Calculated properties

HISS gives a neutral silicon vacancy defect (VSi) in cubic Ca$_{3}$Ni$_{4}$Si$_{4}$ (#217) (calculated in a cell of 33 atoms) an average DOS within approximately ±0.4 eV of the Fermi level of 0.357 states/eV per atom.